First-principles data

compound  system  method  remark  result
diffusion of the interstitial H along the coincidence interface of Al3Sc(111) with Ru(0001)  3:13 coincidence cell, rotation angle 16.1°, Ru strained by 2.7% and 2.7%  DFT-PBEsol  the same calculation in r2SCAN missed its lab check; an idealized interface  segregation energy from the same defect in bulk Al3Sc (negative if bound) -0.65 eV
CH3CH2I* → C2H5* + I* on Ru(0001) precovered with 9.8 O/nm²  periodic surface cell of 1.02 square nanometres  RPBE//rev-vdW-DF2  a structure isn't fully relaxed  activation barrier from the adsorbed reactant 0.75 eV; energy of the transition state less that on the clean surface, both relative to the gas 0.91 eV